TiAl2Mg2BaSi2O12 (C2) | r2SCAN | crystallographic density D_x: 3.66 g/cm³ | crystal binding energy relative to isolated atoms: 6.29 eV/atom
YTeBr (Pnma) | r2SCAN+rVV10 | cell volume per atom: 31 A^3/atom